Computed values

4-fold vacancy next to a single Sn atom in polar HfO$_2$ (Δμ(O) = −1 eV)
functional: r2SCAN (Freysoldt)
depth of the first electron: 2.62 eV
optical depth of the first electron: 4.05 eV
correlation energy U: -0.406 eV
binding energy: 0.185 eV